Within DD-r²SCANH with spin-orbit coupling, Li2NaAsO4 in I-42m is found to have a DD-r2SCANH minimum direct gap minus fundamental gap of 0.15 eV.
Within DD-r²SCANH with spin-orbit coupling, BaLiP7 in R3m is found to have a DD-r2SCANH minimum direct gap minus fundamental gap of 0.09 eV.
VLi4O4F in P2_1 was studied in DD-r²SCANH, where its DD-r2SCANH minimum direct gap minus fundamental gap equals 0.01 eV.
Within DD-r²SCANH with spin-orbit coupling, Rb2O in P-6 is found to have a DD-r2SCANH minimum direct gap minus fundamental gap of 0.02 eV.
Within DD-r²SCANH with spin-orbit coupling, Cs2AsF5 in I4mm is found to have a DD-r2SCANH minimum direct gap minus fundamental gap of 0.03 eV.
NiRb2Cl6 in P6_3mc was studied in DD-r²SCANH with spin-orbit coupling, where its DD-r2SCANH minimum direct gap minus fundamental gap equals 0.10 eV.
NaGaTe2 in I-42d was studied in DD-r²SCANH with spin-orbit coupling, where its DD-r2SCANH minimum direct gap minus fundamental gap equals 0.00 eV.
Within DD-r²SCANH with spin-orbit coupling, ZrSe2S in Pnma is found to have a DD-r2SCANH minimum direct gap minus fundamental gap of 0.18 eV.
CuNaO in I4/mmm was studied in DD-r²SCANH with spin-orbit coupling, where its DD-r2SCANH minimum direct gap minus fundamental gap equals 0.18 eV.
Within DD-r²SCANH with spin-orbit coupling, NaCsS in P4/nmm is found to have a DD-r2SCANH minimum direct gap minus fundamental gap of 0.11 eV.
alpha-BiB3O6 in C2 was studied in DD-r²SCANH with spin-orbit coupling, where its DD-r2SCANH minimum direct gap minus fundamental gap equals 0.31 eV.
Li2NaSb in Fm-3m was studied in DD-r²SCANH with spin-orbit coupling, where its DD-r2SCANH minimum direct gap minus fundamental gap equals 1.31 eV.
ZrPb3F10 in Cmcm was studied in DD-r²SCANH with spin-orbit coupling, where its DD-r2SCANH minimum direct gap minus fundamental gap equals 0.09 eV.
Ga2S3 in R3m was studied in DD-r²SCANH with spin-orbit coupling, where its DD-r2SCANH minimum direct gap minus fundamental gap equals 0.33 eV.
SrThF6 in P-6 was studied in DD-r²SCANH with spin-orbit coupling, where its DD-r2SCANH minimum direct gap minus fundamental gap equals 0.05 eV.
Within DD-r²SCANH with spin-orbit coupling, ZnLu2BaO5 in Immm is found to have a DD-r2SCANH minimum direct gap minus fundamental gap of 0.58 eV.
alpha-SnSe in Pnma was studied in DD-r²SCANH with spin-orbit coupling, where its DD-r2SCANH minimum direct gap minus fundamental gap equals 0.30 eV.
Within DD-r²SCANH with spin-orbit coupling, Al2BaO4 in Imm2 is found to have a DD-r2SCANH minimum direct gap minus fundamental gap of 0.39 eV.
TaBa2O3N in Pnma was studied in DD-r²SCANH with spin-orbit coupling, where its DD-r2SCANH minimum direct gap minus fundamental gap equals 0.00 eV.
Within DD-r²SCANH with spin-orbit coupling, WRaO4 in I4_1/a is found to have a DD-r2SCANH minimum direct gap minus fundamental gap of 0.00 eV.
Within DD-r²SCANH with spin-orbit coupling, AcLiCs2Br6 in Fm-3m is found to have a DD-r2SCANH minimum direct gap minus fundamental gap of 0.00 eV.
PbRb2O3 in Pnma was studied in DD-r²SCANH with spin-orbit coupling, where its DD-r2SCANH minimum direct gap minus fundamental gap equals 0.00 eV.
Within DD-r²SCANH with spin-orbit coupling, Au2AgCsS2 in Cmcm is found to have a DD-r2SCANH minimum direct gap minus fundamental gap of 0.17 eV.
BeB2C2 in Cc was studied in DD-r²SCANH, where its DD-r2SCANH minimum direct gap minus fundamental gap equals 0.02 eV.
Within DD-r²SCANH with spin-orbit coupling, NaBiW2O8 in I-4 is found to have a DD-r2SCANH minimum direct gap minus fundamental gap of 0.39 eV.
Within DD-r²SCANH with spin-orbit coupling, NiRb2P2 in Cmcm is found to have a DD-r2SCANH minimum direct gap minus fundamental gap of 0.12 eV.
Within DD-r²SCANH with spin-orbit coupling, LiMgAuC4 in C2 is found to have a DD-r2SCANH minimum direct gap minus fundamental gap of 0.62 eV.
InYLi2O4 in I-4m2 was studied in DD-r²SCANH with spin-orbit coupling, where its DD-r2SCANH minimum direct gap minus fundamental gap equals 0.62 eV.
ThOF2 in P6_3/mmc was studied in DD-r²SCANH with spin-orbit coupling, where its DD-r2SCANH minimum direct gap minus fundamental gap equals 0.00 eV.
Within DD-r²SCANH with spin-orbit coupling, ordered TlI0.5Br0.5 in Fm-3m is found to have a DD-r2SCANH minimum direct gap minus fundamental gap of 0.79 eV.
Within DD-r²SCANH with spin-orbit coupling, GaTlCs2H4 in Amm2 is found to have a DD-r2SCANH minimum direct gap minus fundamental gap of 0.09 eV.
CaBeC2O6 in C222_1 was studied in DD-r²SCANH, where its DD-r2SCANH minimum direct gap minus fundamental gap equals 0.14 eV.